First-principles data

compound	functional	result
Fm-3m SrS(100)/Cmc21 Al4CO4(010) interface	r2SCAN+rVV10 with HSE06 band edges	Ev(SrS) - Ev(Al4CO4) 1.99 eV; Ec(SrS) - Ec(Al4CO4) 0.202 eV
R-3 ZnTiO3(0001)/R-3 MgTiO3(0001) interface	r2SCAN+rVV10 with HSE06 band edges	Ev(ZnTiO3) - Ev(MgTiO3) 0.0200 eV; Ec(ZnTiO3) - Ec(MgTiO3) -0.485 eV